First-principles data

rhombohedral Ag2TiI6O18 (No. 148), at T = 300 K / DFT-r2SCAN / lattice component of thermal conductivity (κl) 1.1 W m⁻¹ K⁻¹ / lattice thermal conductivity without isotope scattering 1.1 W m⁻¹ K⁻¹ / lattice thermal conductivity at a grain size of 100 nm 1.0 W m⁻¹ K⁻¹ / lattice thermal diffusivity 0.49 mm²/s / isochoric heat capacity Cv 2.25 MJ/(m³ K) / heat-capacity-weighted anharmonic linewidth-to-frequency ratio in percent 5.9